Simulation summary

Crystal & Space group & Theory & net spin moment [Bohr magnetons per atom] \\
\hline
PbAl2O4 & Ama2 & vdW-DF3-opt2 & 0.0 \\
rhombohedral ThHCl & R$\bar{3}$m & r²SCAN+rVV10 & 0.0 \\
tetragonal Ba$_3$In$_2$O$_5$I$_2$ & I4/mmm & r²SCAN+rVV10 & 0.0 \\
rhombohedral Sr$_2$CuO$_2$Br & R$\bar{3}$m & DFT-r2SCAN & 0.0 \\
cubic Nb$_4$Ni$_7$Al$_4$ & P$\bar{4}$3m & DFT-r2SCAN & 0.0 \\
orthorhombic KCu$_5$S$_3$ & Cmcm & DFT-r2SCAN & 0.0 \\
In3Hf4N3 & R-3m & DFT-r2SCAN & 0.0 \\
BaSiP2 & I-42d & DFT-r2SCAN & 0.0 \\
CaIr3P2 & Imma & DFT-r2SCAN & 0.0 \\
orthorhombic BaSnS$_3$ & Pnma & r²SCAN+rVV10 & 0.0 \\
rhombohedral LiIn$_2$NbO$_6$ & R3 & r²SCAN+rVV10 & 0.0 \\
monoclinic ZrS$_2$Cl$_2$ & C2/m & HSE06+D3 & 0.0 \\